Calculated properties

formula	theory	remark	result
YVO$_4$(110) covered by Hf(0001)	r²SCAN+rVV10	the interface didn't stay intact; this method failed its lab check	ideal work of separation 2.33 J/m^2; W$_{ad}$ (capped at 2γ_metal) 2.33 J/m^2; contact angle θ 86 °
Pm-3m LaAlO3(110) on Fm-3m GeTe(110)	r²SCAN+rVV10	-	ideal work of separation 0.45 J/m^2; minimum distance across the interface d$_{min}$ 1.99 Å; interface dipole potential step ΔV -0.71 eV
Mg$_3$Sb$_2$(10-11) (P-3m1)/Pr$_2$O$_2$Te(103) (I4/mmm) junction	r²SCAN+rVV10	-	ideal work of separation 1.11 J/m^2; minimum distance across the interface d$_{min}$ 1.95 Å; interface dipole potential step ΔV 0.45 eV
TbN(100) (Fm-3m)/Ba$_2$ZrO$_4$(001) (I4/mmm) junction	r²SCAN+rVV10	-	ideal work of separation 0.71 J/m^2; minimum distance across the interface d$_{min}$ 2.41 Å; interface dipole potential step ΔV 1.54 eV
RhSi(111) (P2$_1$3)/Co$_2$MnSi(111) (Fm-3m) junction	r²SCAN+rVV10	-	ideal work of separation 5.23 J/m^2; minimum distance across the interface d$_{min}$ 2.36 Å; junction contact potential 0.68 eV
Pm-3n Mo3Si(100) on P63/mmc Hf(10-10)	r²SCAN+rVV10	-	ideal work of separation 5.04 J/m^2; minimum distance across the interface d$_{min}$ 2.53 Å; junction contact potential 0.19 eV
Fm-3m ThN(100) on P4/nmm SnO(001)	r²SCAN+rVV10	this method failed a lab check: work of separation	ideal work of separation 0.93 J/m^2
I-42d CuInS2(101) on P-4m2 InGaAs2(100) [zincblende (110)]	r²SCAN+rVV10	-	ideal work of separation 0.91 J/m^2; minimum distance across the interface d$_{min}$ 2.53 Å; interface dipole potential step ΔV 0.62 eV